First-principles data

Cr2CGe MAX phase by rSCAN -> heat of formation 0.04 eV per atom
W2PtS6 in #156 by LDA (remark: doubtful: it includes the strain energy of another functional's geometry) -> heat of formation -0.62 eV per atom